{"compound": "V_C near the interface of SiO₂ on the polar faces of 4H-SiC", "system": "4H-SiC(0001̄) C face against SiO₂, interface 2, 3.1 Å into the 4H-SiC, 4 Si nearest neighbours", "method": "hybrid DFT (HSE06)", "remark": "one site in one model; the carrier is trapped on other atoms nearby; this method missed its lab check", "defect level (+1/0) above E_V of 4H-SiC [eV]": 1.54, "+1/0 ionization level below the CBM of 4H-SiC [eV]": 1.60, "Fermi level above the amorphous SiO₂ VBM at which charge states +1 and 0 have equal formation energy [eV]": 3.93, "E_CBM(a-SiO₂) − ε(+1/0) [eV]": 3.54, "defect level (0/-1) above E_V of 4H-SiC [eV]": 2.56, "0/-1 ionization level below the CBM of 4H-SiC [eV]": 0.58}